Simulation summary

formula, symmetry, case, functional, result
Ti₇MnSr₇BaO₂₄, R3m, 300 K, r2SCAN+U, third- to second-order force ratio F_3/F_2 in percent at classical thermal displacements 13; percent 4-phonon contribution to τ⁻¹ of heat-carrying phonons 18
Ba2NbWN5, Cmc21, at 300 K, r²SCAN, third- to second-order force ratio F_3/F_2 in percent at classical thermal displacements 14; percent 4-phonon contribution to τ⁻¹ of heat-carrying phonons 6; coherence contribution to lattice thermal conductivity in percent 5